Simulation summary

When the reaction N-H* + MoO2Cl2 → N-MoO2Cl* + HCl at a full inhibitor layer of dichlorodimethylsilane (bound by SiMe2Cl2 + H* → SiC2H6Cl* + HCl; 2.6 per nm²), less one molecule per cell, on amorphous Si3N4 surface with 4.3 NH2 nm⁻² and 4.3 NH nm⁻² (1.16 nm² cell, gas at 10 Pa) is calculated with transition-state theory on rev-vdW-DF2//r²SCAN+rVV10 (remark: not checked against measurements; from a constrained structure, not a true saddle; its edge-sharing tetrahedra may be unusually reactive; one patch of a glass that a learned potential made; the products lie above the transition state; the slab has a lower form; with estimated vibrations), the Ea(from adsorbed state, 400 °C) in the Arrhenius rate law is 0.71 eV, the log10 of the forward rate constant from the adsorbed state (s⁻¹) at 400 °C is 7.9 and the log10 of the reactive sticking coefficient at 400 °C is -3.9.

When the reaction Ru(PhEt)(Et-chd) → Ru(PhEt)* + Et-chd (Ru(PhEt)(Et-chd) = (1-ethyl-1,4-cyclohexadiene)(ethylbenzene)ruthenium) on hydroxylated monoclinic ZrO2(-111), with 4.5 bridging OH per nm² (1.33 nm² cell, gas at 10 Pa) is calculated with transition-state theory on ωB97M-V//r²SCAN+rVV10 (remark: r2SCAN+rVV10 missed its lab check on sticking probabilities; a lower path may exist; a structure isn't fully relaxed; with estimated vibrations), the Ea(from adsorbed state, 250 °C) in the Arrhenius rate law is 2.02 eV, the log10 of the forward rate constant from the adsorbed state (s⁻¹) at 250 °C is -6.6, the log kb (base 10, backward reaction, s⁻¹) at 250 °C is 0.6 and the log10 of the reactive sticking coefficient at 250 °C is -14.0.